Compound	System	Method	Remark	Result
reaction [Ru(H2O)6]³⁺ + C6H5O3⁻ ⇌ [Ru(C6H5O3)(H2O)4]²⁺ + 2 H2O in aqueous solution	ligand, in any protonation state: maltolate	ωB97M-V/C-PCM//B3LYP-D4 with no outer waters	the same calculation in ωB97M-V/SMD missed its lab check	log10 of the stability constant at 25 °C 43.2
[Cu(H2PO4)(H2O)5]⁺(aq) + H2PO4⁻(aq) ⇌ [Cu(H2PO4)2(H2O)4](aq) + H2O	ligand, in any protonation state: phosphate	r2SCAN-D4/SMD//B3LYP-D4 with no outer waters	the same calculation in ωB97M-V/SMD missed its lab check; the method's mean absolute error on like measurements is 8.8 log units	log10 of the stability constant at 25 °C 8.8
[In(H2O)6]³⁺ + NH2OH ⇌ [In(NH2OH)(H2O)5]³⁺ + H2O in water	ligand, in any protonation state: hydroxylamine	ωB97M-V/SMD//B3LYP-D4 with 12 explicit outer waters	this method missed its lab check; the method's mean absolute error on like measurements is 1.8 log units	log10 of the stability constant at 25 °C 3.7; Δ_rG° at 25 °C -21.0 kJ mol⁻¹
[Ga(H2O)6]³⁺ + C6H5N3 ⇌ [Ga(C6H5N3)(H2O)5]³⁺ + H2O in water	ligand, in any protonation state: benzotriazole	LC-ωPBE-D3(BJ)/SMD//B3LYP-D4 with no outer waters	the same calculation in ωB97M-V/SMD missed its lab check; the method's mean absolute error on like measurements is 8.8 log units	log10 of the stability constant at 25 °C 2.1
the aqueous equilibrium [CeF4(H2O)4] + F⁻ ⇌ [CeF5(H2O)2]⁻ + 2 H2O	-	PBE0-D3(BJ)/SMD//B3LYP-D4 with no outer waters	the same calculation in ωB97M-V/SMD missed its lab check; the method's mean absolute error on like measurements is 8.8 log units	log10 of the stability constant at 25 °C 18.5
ligand exchange [Sn(H2O)5]²⁺ + C2H4NO2⁻ ⇄ [Sn(C2H4NO2)(H2O)2]⁺ + 3 H2O in aqueous medium	ligand, in any protonation state: glycinate	ωB97M-V/SMD//B3LYP-D4 with 12 explicit outer waters plus a DLPNO-CCSD(T) correction found without them	the same calculation in ωB97M-V/SMD missed its lab check; the method's mean absolute error on like measurements is 2.3 log units	log10 of the stability constant at 25 °C 8.6
[Au(NH3)2(H2O)2]³⁺ + NH3 ⇌ [Au(NH3)3(H2O)]³⁺ + H2O in water	-	DLPNO-CCSD(T)/CBS//B3LYP-D4 plus ωB97M-V/SMD solvation with no outer waters	the same calculation in ωB97M-V/SMD missed its lab check; the method's mean absolute error on like measurements is 9.5 log units	log10 of the stability constant at 25 °C 17.8
[Co(NH3)2(H2O)4]³⁺ + NH3 ⇌ [Co(NH3)3(H2O)3]³⁺ + H2O in water	-	PBE0-D3(BJ)/SMD//B3LYP-D4 with no outer waters	the same calculation in ωB97M-V/SMD missed its lab check; the method's mean absolute error on like measurements is 8.8 log units; a species may have a lower form	log10 of the stability constant at 25 °C 12.7
ligand substitution in water (C7H4O3²⁻ + [Ru(H2O)6]³⁺ ⇌ [Ru(C7H4O3)(H2O)4]⁺ + 2 H2O)	ligand, in any protonation state: salicylate	PBE0-D3(BJ)/SMD//B3LYP-D4 with no outer waters	the same calculation in ωB97M-V/SMD missed its lab check; the method's mean absolute error on like measurements is 8.8 log units	log10 of the stability constant at 25 °C 40.3
the aqueous equilibrium [Cu(H2O)4]⁺ + NH3 ⇌ [Cu(NH3)(H2O)2]⁺ + 2 H2O	-	ωB97M-V/SMD//B3LYP-D4 with 12 explicit outer waters plus a DLPNO-CCSD(T) correction found without them	the same calculation in ωB97M-V/SMD missed its lab check; the method's mean absolute error on like measurements is 2.3 log units	log10 of the stability constant at 25 °C 8.4
reaction [Mn(H2O)6]²⁺ + C2H3N3 ⇌ [Mn(C2H3N3)(H2O)5]²⁺ + H2O in aqueous solution	ligand, in any protonation state: 1,2,4-triazole	ωB97M-V/SMD//B3LYP-D4 with 12 explicit outer waters	this method missed its lab check; the method's mean absolute error on like measurements is 1.8 log units	log10 of the stability constant at 25 °C 2.4; Δ_rG° at 25 °C -13.5 kJ mol⁻¹
the aqueous equilibrium [Pd(H2O)4]²⁺ + C2H4NO2⁻ ⇌ [Pd(C2H4NO2)(H2O)2]⁺ + 2 H2O	ligand, in any protonation state: glycinate	ωB97M-V/SMD//B3LYP-D4 with no outer waters	this method missed its lab check; the method's mean absolute error on like measurements is 8.1 log units; a structure keeps a stray imaginary mode	log10 of the stability constant at 25 °C 28.1; Δ_rG° at 25 °C -160.3 kJ mol⁻¹
binding of HO2⁻ to [Zn(HO2)2(H2O)3] in water to give [Zn(HO2)3(H2O)2]⁻ and H2O	ligand, in any protonation state: peroxide	r2SCAN-D4/SMD//B3LYP-D4 with no outer waters	the same calculation in ωB97M-V/SMD missed its lab check; the method's mean absolute error on like measurements is 8.8 log units	log10 of the stability constant at 25 °C 8.6
the aqueous equilibrium [In(NH3)4(H2O)2]³⁺ + NH3 ⇌ [In(NH3)5(H2O)]³⁺ + H2O	-	ωB97M-V/SMD//B3LYP-D4 with no outer waters	this method missed its lab check; the method's mean absolute error on like measurements is 8.1 log units	log10 of the stability constant at 25 °C 3.9; Δ_rG° at 25 °C -22.5 kJ mol⁻¹
complexation equilibrium Cu(H2O)4⁺ + C2H3N = Cu(C2H3N)(H2O)3⁺ + H2O in aqueous medium	ligand, in any protonation state: acetonitrile	DLPNO-CCSD(T)/CBS//B3LYP-D4 plus ωB97M-V/SMD solvation with no outer waters	the same calculation in ωB97M-V/SMD missed its lab check; the method's mean absolute error on like measurements is 9.5 log units	log10 of the stability constant at 25 °C 4.8
[GaCl2(H2O)4]⁺(aq) + Cl⁻(aq) ⇌ [GaCl3(H2O)](aq) + 3 H2O	-	LC-ωPBE-D3(BJ)/SMD//B3LYP-D4 with no outer waters	the same calculation in ωB97M-V/SMD missed its lab check; the method's mean absolute error on like measurements is 8.8 log units	log10 of the stability constant at 25 °C 12.9
aqueous complex formation ([Sc(HO2)(H2O)5]^2+ + HO2^- = [Sc(HO2)2(H2O)4]^+ + H2O)	ligand, in any protonation state: peroxide	r2SCAN-D4/SMD//B3LYP-D4 with 12 explicit outer waters	the same calculation in ωB97M-V/SMD missed its lab check; the method's mean absolute error on like measurements is 1.9 log units	log10 of the stability constant at 25 °C 7.1
aqueous complex formation ([Mn(H2O)6]^2+ + C3H3N2^- = [Mn(C3H4N2)(OH)(H2O)4]^+ + H2O)	ligand, in any protonation state: imidazole	LC-ωPBE-D3(BJ)/SMD//B3LYP-D4 with no outer waters	the same calculation in ωB97M-V/SMD missed its lab check; the method's mean absolute error on like measurements is 8.8 log units	log10 of the stability constant at 25 °C 10.3
aqueous complex formation ([Sn(H2O)5]^2+ + H3SiO4^- = [Sn(H3SiO4)(H2O)4]^+ + H2O)	ligand, in any protonation state: silicate	ωB97M-V/C-PCM//B3LYP-D4 with no outer waters	the same calculation in ωB97M-V/SMD missed its lab check	log10 of the stability constant at 25 °C 24.2
reaction [VF(H2O)5]²⁺(aq) + F⁻(aq) ⇌ [VF2(H2O)4]⁺(aq) + H2O	-	ωB97M-V/SMD//B3LYP-D4 with no outer waters	this method missed its lab check; the method's mean absolute error on like measurements is 8.1 log units	log10 of the stability constant at 25 °C 21.8; Δ_rG° at 25 °C -124.6 kJ mol⁻¹
aqueous binding of C3H2O4²⁻ to [Pd(H2O)4]²⁺ yielding [Pd(C3H2O4)(H2O)2] + 2 H2O	ligand, in any protonation state: malonate	ωB97M-V/SMD//B3LYP-D4 with no outer waters	this method missed its lab check; the method's mean absolute error on like measurements is 8.1 log units	log10 of the stability constant at 25 °C 25.2; Δ_rG° at 25 °C -144.0 kJ mol⁻¹
[Cr(NH3)2(H2O)4]³⁺ + NH3 ⇌ [Cr(NH3)3(H2O)3]³⁺ + H2O in water	-	PBE0-D3(BJ)/SMD//B3LYP-D4 with 12 explicit outer waters	the same calculation in ωB97M-V/SMD missed its lab check; the method's mean absolute error on like measurements is 2.2 log units	log10 of the stability constant at 25 °C 2.7
reaction [Ni(NH3)2(H2O)4]²⁺ + NH3 ⇌ [Ni(NH3)3(H2O)3]²⁺ + H2O in aqueous solution	-	ωB97M-V/SMD//B3LYP-D4 with 12 explicit outer waters	this method missed its lab check; the method's mean absolute error on like measurements is 1.8 log units	log10 of the stability constant at 25 °C 2.8; Δ_rG° at 25 °C -16.2 kJ mol⁻¹
[In(H2O)6]³⁺ + HS⁻ ⇌ [In(HS)(H2O)5]²⁺ + H2O in water	ligand, in any protonation state: sulfide	r2SCAN-D4/SMD//B3LYP-D4 with 12 explicit outer waters	the same calculation in ωB97M-V/SMD missed its lab check; the method's mean absolute error on like measurements is 1.9 log units	log10 of the stability constant at 25 °C 9.4